At the r2SCAN with semicore states level, an O atom (bonded to 1 In, 1 Ga and 1 Zn at 1.84 to 2.10 Å) in amorphous indium gallium zinc oxide with an atomic ratio of In:Ga:Zn = 2:1:1 (pristine, quenched model 2) (remark: such values missed their lab check; a learned potential made the glass) shows a C_Q(¹⁷O) of 4.64 MHz.